## h-boron nitride
DD-r2SCANH results
DD-r2SCANH minimum direct gap minus fundamental gap: 0.53 eV

## gold tantalum telluride (Au$_3$TaTe$_4$) (#215)
HSE06 results
theoretical E$_g$ (direct): 1.95 eV

## sodium lanthanum sulfide (NaLaS$_2$) (#10)
r2SCAN results
ρ$_{calc}$: 3.69 g/cm^3
signed distance to the hull of all other phases (positive above): 12 meV per atom
cohesion energy: 4.85 eV per atom

## Cu$_2$SiSe$_3$ (#9)
r2SCAN results
ρ$_{calc}$: 5.25 g/cm^3
signed distance to the hull of all other phases (positive above): 19 meV per atom
cohesion energy: 3.69 eV per atom
lab value: density 5.237 g/cm³ (β, monoclinic, X-ray density)

## lead titanium oxide (PbTi$_2$O$_6$) (#136)
HSE06+D3 results
theoretical E$_g$ (direct): 2.55 eV
ρ$_{calc}$: 6.60 g/cm^3
signed distance to the hull of all other phases (positive above): 54 meV per atom

## IrB$_3$S$_3$ (#8)
HSE06 results
theoretical E$_g$ (direct): 3.44 eV

## YTeBr (#63)
TASK results
theoretical energy difference ΔE$_g$ between the smallest direct and fundamental band gaps in TASK: 0.40 eV

## Li2MgZrO4 (P2/c)
r2SCAN+U, scaled to measurement results
Mn⁴⁺ ²E emission energy (r2SCAN+U): 1.85 eV

## lanthanum copper telluride (LaCuTe$_2$) (#14)
r2SCAN results
mean atomic volume: 28.4 A^3/atom

## intermetallic Ca$_5$Pd$_2$ (#15)
r2SCAN results
theoretical electronic band gap: 0.00 eV

## scandium gallium aluminum oxide (ScGa$_7$Al$_2$O$_{15}$) (#148)
r2SCAN results
ρ$_{calc}$: 5.70 g/cm^3
signed distance to the hull of all other phases (positive above): 36 meV per atom
cohesion energy: 5.39 eV per atom

## CoSi$_2$–Si junction (type B, P fraction 1/3 in atomic layer 0, doping density N = 2 × 10²⁰ cm⁻³)
PBE results
ideal work of separation: 2.44 J/m2

## CdBrCl (#87)
r2SCAN+rVV10 results
theoretical electronic band gap: 3.45 eV

## NbN/AlN/GaN heterostructure under −2.4% strain with a 14-monolayer barrier and In in plane 4 of the channel
Our DFT code (PBE) results
remark: planes in order from the GaN
two-dimensional carrier density n$_{2D}$: 32.0 10¹²/cm²
average Φ$_B$: 1.79 eV
minimum intralayer buckling δ$_{min}$ of the nitride planes: 0.61 Å
2DEG depth z$_{2DEG}$: 8.07 Å
sub-band separation: 1.17 eV

## phosphorus-doped ZnTe containing 5 mol% MgTe, with a dopant concentration of 10^18 cm⁻³, after growth in 10^−1 bar of hydrogen at 500 °C and anion share 0.25 followed by annealing at 450 °C
VASP (PBEsol) results
remark: an upper limit
base-10 logarithm of the compensating charge per cubic centimeter: 12

## CsPd3Pb2 (P-3m1)
r2SCAN+rVV10 results
mean atomic volume: 26.6 A^3/atom

## Ru2TiSi (Fm-3m), (110) surface
r2SCAN+rVV10 results
surface formation energy: 3.02 J/m2

## BiCl3 (Cmcm)
r2SCAN results
theoretical electronic band gap: 3.21 eV

## thorium platinum silicide (Th$_2$PtSi$_3$) (#44), (103) surface
r2SCAN+rVV10 results
surface formation energy: 1.61 J/m2

## Ni2RuZnGa2 (P-3m1)
r2SCAN results
ρ$_{calc}$: 9.45 g/cm^3
signed distance to the hull of all other phases (positive above): 35 meV per atom
cohesion energy: 4.12 eV per atom
DOS at the Fermi level: 0.49 per eV per atom

## HfO2: polar orthorhombic HfO2 with 1 Sr and 2 H added, and 1 Hf and 1 O removed, in charge state +1, structure 7ec470
Our DFT code (PBEsol) results
energy relative to the initial configuration: -0.73 eV

## Mg$_2$SCl$_2$ (#166)
optB86b-vdW results
ρ$_{calc}$: 2.47 g/cm^3
signed distance to the hull of all other phases (positive above): 3 meV per atom

## Nb-doped Cu (dilute limit, −1.5 GPa, 560 °C)
PBEsol barriers and modes in the five-frequency model results
remark: positive pressure is hydrostatic tension
solute diffusion coefficient as log₁₀ D (D in cm²/s): -13.96

## Mg2In (P-62m), (11-21) surface
r2SCAN results
surface formation energy: 0.62 J/m2